DFT results

r2SCAN meta-GGA predicts that La3AgAl2 (P4/mmm) has a nearest-neighbour bond length d(La–Al) of 3.25 Å and a nearest-neighbour bond length d(La–Ag) of 3.33 Å.

r²SCAN+U gives Pu3Br3Cl4 (I-43d) a nearest-neighbour bond length d(Pu–Cl) of 2.90 Å and a nearest-neighbour bond length d(Pu–Br) of 3.19 Å.

r2SCAN meta-GGA gives HfTaRu2 (P4/mmm) a nearest-neighbour bond length d(Ta–Ru) of 2.74 Å and a nearest-neighbour bond length d(Hf–Ru) of 2.79 Å.

r2SCAN meta-GGA gives Ru5Ir7 (Cm) a nearest-neighbour bond length d(Ru–Ir) of 2.66 Å, a closest Ru–Ru contact distance of 2.66 Å and a closest Ir–Ir contact distance of 2.69 Å.

r2SCAN meta-GGA gives BaNiAuSn2 (P4/nmm) a nearest-neighbour bond length d(Ni–Sn) of 2.58 Å, a nearest-neighbour bond length d(Au–Sn) of 2.83 Å and a nearest-neighbour bond length d(Ba–Sn) of 3.52 Å.

r2SCAN meta-GGA predicts that Ce2IrPdGe4 (Amm2) has a nearest-neighbour bond length d(Ir–Ge) of 2.40 Å, a nearest-neighbour bond length d(Pd–Ge) of 2.45 Å and a nearest-neighbour bond length d(Ce–Ge) of 3.23 Å.

r2SCAN meta-GGA predicts that Pd3CuZn (Cmcm) has a nearest-neighbour bond length d(Pd–Cu) of 2.57 Å and a nearest-neighbour bond length d(Pd–Zn) of 2.57 Å.

r2SCAN meta-GGA gives YAu8Ga2 (C2/m) a nearest-neighbour bond length d(Au–Ga) of 2.66 Å and a nearest-neighbour bond length d(Y–Au) of 3.08 Å.

r2SCAN meta-GGA predicts that RhAu2Zn (P4/mmm) has a closest Au–Au contact distance of 2.77 Å and a nearest-neighbour bond length d(Rh–Zn) of 2.77 Å.

r2SCAN meta-GGA predicts that NiRuSb6 (C2/m) has a nearest-neighbour bond length d(Ni–Sb) of 2.57 Å and a nearest-neighbour bond length d(Ru–Sb) of 2.59 Å.

r2SCAN meta-GGA predicts that Zr2Fe5SiB2 (Pm) has a nearest-neighbour bond length d(Fe–B) of 2.10 Å, a nearest-neighbour bond length d(Fe–Si) of 2.43 Å and a nearest-neighbour bond length d(Zr–B) of 2.49 Å.

r2SCAN meta-GGA predicts that MgFe2P2 (I4/mmm) has a nearest-neighbour bond length d(Fe–P) of 2.20 Å and a nearest-neighbour bond length d(Mg–P) of 2.90 Å.